The mean line of the regular Ge atoms inside the Ge in a stack of GeO2/Ge(001) interface was studied in HSE06 ΔSCF (remark: one small model of the interface), where its difference of the Ge 2p binding energy from that of gaseous GeH4 (the solid's counted from the valence band maximum of Ge, and the gas's from the vacuum level) equals -7.53 eV.